- Cu1 Ir2 Ti1 in P4/mmm, Pd substitutional on Cu, on 1 of 8 sublattice sites: DFT-r2SCAN lattice constant a 3.910 angstrom, c-axis length 3.606 angstrom, mean distance between the dopant and its 12 nearest neighbours 2.715 angstrom, ΔV_atom/V_atom 0.676 %